Simulation summary

amorphous phase of In-Ga-Zn-O with 4:2:3 cation stoichiometry, In atom (with a share of the trapped electrons; neighbours O at 2.15, 2.17, 2.18, 2.22 and 2.38 Å; nearest metal In at 3.16 Å; 1.99 Å from the defect) at an O vacancy holding one H (charge -1; as H on metal; the missing O was bonded to 3 In and 1 Zn; nearest metals In at 2.0 Å, In at 2.0 Å, Zn at 2.3 Å, In at 2.7 Å and Zn at 3.2 Å) by DFT (r2SCAN) (remark: such values missed their lab check, which had only other elements; a learned potential made the glass; it may ionize in a larger cell; metals trap two of the electrons, and in HSE06 such forms are almost never as stable as charge +1) → quadrupole coupling constant C_Q of ¹¹⁵In 182 MHz, quadrupolar asymmetry parameter ηQ 0.42
the aqueous cleavage of the Si-H bond of SiH2(OH)-H by F⁻, 3 further explicit waters, etchant at 1 mol/L, associative path by ωB97M-V/SMD//B3LYP-D4 (remark: this method missed its lab check) → relative Gibbs energy of the pre-reactive complex (25 °C, separated reactants as zero) 19.3 kJ mol⁻¹, G_rel of the 1st TS (forming Si–F bond, 25 °C, zero at separated reactants) 40.9 kJ mol⁻¹, Gibbs energy change from the separated reactants to the first intermediate (adduct) at 25 °C 30.7 kJ mol⁻¹, G(INT2) − G(separated reactants) at 25 °C (bond broken, new group on the center) 79.3 kJ mol⁻¹, free energy of the third activated complex (H transfer) relative to the sum of the individual reactant free energies at 25 °C 85.5 kJ mol⁻¹, Gibbs free energy of the product complex relative to the separated reactants at 25 °C -47.2 kJ mol⁻¹